Simulation summary

Mg2 S3 Te1 Zn2 in Cm, monoclinic
functional: MACE-MPA-0 (machine-learned potential)
remark: without LO-TO splitting
highest zone-center phonon frequency: 306 cm-1

Co8 Ta2 Ti1 W1 in P-4m2, tetragonal, at p = 8 GPa
functional: DFT-r2SCAN
calculated band gap: 0.0 eV

Mn4Bi3 in C2/m
functional: DFT-PBEsol
formation energy: 0.3 eV/atom

Ba4Co in Fdd2
functional: DFT-r2SCAN
remark: doubtful
formation energy: 0.2 eV/atom

Ir3 Mo1 Pt2 in C2/m, monoclinic
functional: DFT-PBEsol
remark: without LO-TO splitting
highest zone-center phonon frequency: 216 cm-1

Ag2 Mg3 P2 S1 in P4/mmm, tetragonal
functional: DFT-PBEsol
density of states within about 0.2 eV of the Fermi level: 0.366 states/eV per atom

Cr2 Nb1 O8 Ti1 in C222, orthorhombic
functional: r2SCAN+SOC
density of states within about 0.4 eV of the Fermi level: 0.184 states/eV per atom
largest spin moment on one atom: 2.483 μB
largest orbital moment on one atom, in size: 0.033 μB

Ag1 Au1 O2 Sn1 in C2/c, monoclinic
functional: DFT-PBEsol
mean electron effective mass: 0.41 m_e

Ag1 As1 Ga3 P1 Se2 in P1, triclinic
functional: DFT-HSE06
volume: 23 Å³/atom

antimony selenobromide in P3m1, trigonal, P3m1 atomic arrangement with 12% mixed pairs
functional: r2SCAN+D3(BJ)
formation energy: -0.4 eV/atom

Hg4 Mg1 Se2 Te3 in I-4m2, tetragonal
functional: DFT-r2SCAN
remark: without LO-TO splitting
highest zone-center phonon frequency: 271 cm-1

Fe1 Ga1 Ti2 in F-43m, cubic, using the Mn2FeGa cell parameters
functional: DFT-PBEsol
mean distance to the nearest neighbour: 2.456 Å
mean distance from the Ti site to its 8 nearest neighbours: 2.456 Å

SrCd3Al2 in P6/mmm
functional: SevenNet-0 (machine-learned potential)
remark: without LO-TO splitting
highest zone-center phonon frequency: 251 cm-1

Co4 Si3 Zn1 in R3, rhombohedral
functional: SevenNet-l3i5 (machine-learned potential)
elastic constant C44: 74.89 GPa
Poisson's ratio (Hill average): 0.326
longitudinal speed of sound in a polycrystal: 6.557 km/s
transverse speed of sound in a polycrystal: 3.332 km/s
elastic Debye temperature: 496.2 K

FePd2Au in R-3m
functional: DFT-PBEsol
density of states within about 0.2 eV of the Fermi level: 0.653 states/eV per atom
mean Fermi velocity: 4.913 10⁵ m/s
spin polarisation near the Fermi level: -55.17 %
largest spin moment on one atom: 2.985 μB
magnetocrystalline anisotropy (positive for an easy axis): 0.006 meV/atom
magnetocrystalline anisotropy per volume (positive for an easy axis): 0.069 MJ/m³

RuCuAl3 in I4mm, +2.25% shear strain between [110] and [001]
functional: DFT-r2SCAN
density of states within about 0.2 eV of the Fermi level: 0.229 states/eV per atom
energy relative to the unstrained cell: 2.442 meV/atom
shear stress: 2.566 GPa